r²SCAN+U run on Ba3Fe2TiO9 (space group P-3m1) finished: electric field gradient Vzz at Fe = 0.06 ×10²¹ V/m², EFG asymmetry parameter η at the Fe site = 0.00, electric field gradient Vzz at Ti = -0.10 ×10²¹ V/m², EFG asymmetry parameter η at the Ti site = 0.00, modulus of the titanium nuclear quadrupole coupling e²Qq/h = 0.572 MHz, highest NQR transition frequency for Ti = 0.123 MHz
r2SCAN run on vanadium chromium carbide V3CrC (space group No. 12) finished: electric field gradient Vzz at Cr = 3.50 ×10²¹ V/m², EFG asymmetry parameter η at the Cr site = 0.44, modulus of the chromium nuclear quadrupole coupling e²Qq/h = 12.7 MHz, highest NQR transition frequency for Cr = 6.55 MHz, electric field gradient Vzz at C = -0.71 ×10²¹ V/m², EFG asymmetry parameter η at the C site = 0.98
r²SCAN+U run on Sr2UAmO6 (space group P21/c) finished: electric field gradient Vzz at Sr = -6.01 ×10²¹ V/m², EFG asymmetry parameter η at the Sr site = 0.52, modulus of the strontium nuclear quadrupole coupling e²Qq/h = 44.3 MHz, highest NQR transition frequency for Sr = 7.23 MHz
r²SCAN+rVV10 run on C14H10O6U (space group No. 12) finished: electric field gradient Vzz at U = 103 ×10²¹ V/m², EFG asymmetry parameter η at the U site = 0.33
r2SCAN run on Ti4SnN2Se (space group No. 187) finished: electric field gradient Vzz at Se = 7.58 ×10²¹ V/m², EFG asymmetry parameter η at the Se site = 0.00
r2SCAN run on lanthanum iron copper nitride La2FeCuN (space group No. 123) finished: electric field gradient Vzz at La = -24.4 ×10²¹ V/m², EFG asymmetry parameter η at the La site = 0.12, modulus of the lanthanum nuclear quadrupole coupling e²Qq/h = 121 MHz, highest NQR transition frequency for La = 26.0 MHz, electric field gradient Vzz at Fe = -7.55 ×10²¹ V/m², EFG asymmetry parameter η at the Fe site = 0.00
r2SCAN run on Na2Eu(CO3)F3 (space group Pbca) finished: electric field gradient Vzz at C = 3.01 ×10²¹ V/m², EFG asymmetry parameter η at the C site = 0.27
r²SCAN+U run on strontium chromium ruthenium oxide Sr6Cr2RuO12 (space group No. 2) finished: electric field gradient Vzz at Cr = -3.42 ×10²¹ V/m², EFG asymmetry parameter η at the Cr site = 0.48, modulus of the chromium nuclear quadrupole coupling e²Qq/h = 12.4 MHz, highest NQR transition frequency for Cr = 6.43 MHz, electric field gradient Vzz at Ru = -1.22 ×10²¹ V/m², EFG asymmetry parameter η at the Ru site = 0.68
r²SCAN+rVV10 run on C7H13O8N (space group No. 1) finished: electric field gradient Vzz at N = 2.60 ×10²¹ V/m², EFG asymmetry parameter η at the N site = 0.75, modulus of the nitrogen nuclear quadrupole coupling e²Qq/h = 1.28 MHz, highest NQR transition frequency for N = 1.21 MHz
r2SCAN run on dysprosium rhodium germanide Dy4Rh7Ge6 (space group No. 229) finished: electric field gradient Vzz at Ge = 3.78 ×10²¹ V/m², EFG asymmetry parameter η at the Ge site = 0.00, modulus of the germanium nuclear quadrupole coupling e²Qq/h = 17.9 MHz, highest NQR transition frequency for Ge = 2.98 MHz
r2SCAN run on calcium platinum antimonide CaPtSb (space group No. 62) finished: electric field gradient Vzz at Ca = 0.32 ×10²¹ V/m², EFG asymmetry parameter η at the Ca site = 0.29, modulus of the calcium nuclear quadrupole coupling e²Qq/h = 0.317 MHz, highest NQR transition frequency for Ca = 0.067 MHz, electric field gradient Vzz at Sb = 10.5 ×10²¹ V/m², EFG asymmetry parameter η at the Sb site = 0.11
r²SCAN+rVV10 run on TeSO4 (space group No. 15) finished: electric field gradient Vzz at Te = -51.1 ×10²¹ V/m², EFG asymmetry parameter η at the Te site = 0.38, electric field gradient Vzz at S = -17.9 ×10²¹ V/m², EFG asymmetry parameter η at the S site = 0.70, modulus of the sulfur nuclear quadrupole coupling e²Qq/h = 30.0 MHz, highest NQR transition frequency for S = 16.2 MHz